Calculations on the selenium–tellurium neutral-atom pair in isolation (lowest unrestricted SCF solution located) with scalar-relativistic r²SCAN yield a total spin squared ⟨S²⟩ at an interatomic distance of 1.3 Å of 2.01, a total spin squared ⟨S²⟩ at an interatomic distance of 1.4 Å of 2.01, a total spin squared ⟨S²⟩ at an interatomic distance of 1.5 Å of 2.01, a total spin squared ⟨S²⟩ at an interatomic distance of 1.6 Å of 2.01, a total spin squared ⟨S²⟩ at an interatomic distance of 1.8 Å of 2.01 and a total spin squared ⟨S²⟩ at an interatomic distance of 2 Å of 2.01. With scalar-relativistic r²SCAN, we obtain for the calcium–osmium neutral-atom pair in isolation (lowest unrestricted SCF solution located) a total spin squared ⟨S²⟩ at an interatomic distance of 2.2 Å of 2.08. Calculations on the xenon–bismuth neutral-atom pair in isolation (lowest unrestricted SCF solution located) with scalar-relativistic r²SCAN yield a total spin squared ⟨S²⟩ at an interatomic distance of 4 Å of 3.75. Calculations on the nitrogen–lanthanum neutral-atom pair in isolation (lowest unrestricted SCF solution located) with scalar-relativistic r²SCAN yield a total spin squared ⟨S²⟩ at an interatomic distance of 0.5 Å of 2.01, a total spin squared ⟨S²⟩ at an interatomic distance of 0.6 Å of 0.00, a total spin squared ⟨S²⟩ at an interatomic distance of 0.7 Å of 0.00, a total spin squared ⟨S²⟩ at an interatomic distance of 0.8 Å of 2.00, a total spin squared ⟨S²⟩ at an interatomic distance of 0.9 Å of 0.00 and a total spin squared ⟨S²⟩ at an interatomic distance of 1 Å of 0.00. Calculations on the potassium–krypton neutral-atom pair in isolation (lowest unrestricted SCF solution located) with scalar-relativistic r²SCAN yield a total spin squared ⟨S²⟩ at an interatomic distance of 1.2 Å of 0.78, a total spin squared ⟨S²⟩ at an interatomic distance of 1.3 Å of 0.88, a total spin squared ⟨S²⟩ at an interatomic distance of 1.4 Å of 0.76, a total spin squared ⟨S²⟩ at an interatomic distance of 1.5 Å of 0.75, a total spin squared ⟨S²⟩ at an interatomic distance of 1.6 Å of 0.75 and a total spin squared ⟨S²⟩ at an interatomic distance of 1.8 Å of 0.75. With scalar-relativistic r²SCAN, we obtain for the rhodium–cadmium neutral-atom pair in isolation (lowest unrestricted SCF solution located) a total spin squared ⟨S²⟩ at an interatomic distance of 1.4 Å of 0.76, a total spin squared ⟨S²⟩ at an interatomic distance of 1.5 Å of 0.75, a total spin squared ⟨S²⟩ at an interatomic distance of 1.6 Å of 0.75, a total spin squared ⟨S²⟩ at an interatomic distance of 1.8 Å of 0.75, a total spin squared ⟨S²⟩ at an interatomic distance of 2 Å of 0.79 and a total spin squared ⟨S²⟩ at an interatomic distance of 2.2 Å of 0.91. With scalar-relativistic r²SCAN, we obtain for an isolated pair of neutral Ti and Kr atoms (lowest electronic state found, spin-unrestricted) a total spin squared ⟨S²⟩ at an interatomic distance of 0.6 Å of 0.00, a total spin squared ⟨S²⟩ at an interatomic distance of 0.7 Å of 2.00, a total spin squared ⟨S²⟩ at an interatomic distance of 0.8 Å of 2.01, a total spin squared ⟨S²⟩ at an interatomic distance of 0.9 Å of 2.01, a total spin squared ⟨S²⟩ at an interatomic distance of 1 Å of 6.01 and a total spin squared ⟨S²⟩ at an interatomic distance of 1.1 Å of 12.01. Calculations on the rhodium–lead neutral-atom pair in isolation (lowest unrestricted SCF solution located) with scalar-relativistic r²SCAN yield a total spin squared ⟨S²⟩ at an interatomic distance of 0.4 Å of 0.76, a total spin squared ⟨S²⟩ at an interatomic distance of 0.45 Å of 0.75, a total spin squared ⟨S²⟩ at an interatomic distance of 0.5 Å of 1.75, a total spin squared ⟨S²⟩ at an interatomic distance of 0.6 Å of 0.75, a total spin squared ⟨S²⟩ at an interatomic distance of 0.7 Å of 0.76 and a total spin squared ⟨S²⟩ at an interatomic distance of 0.8 Å of 0.76.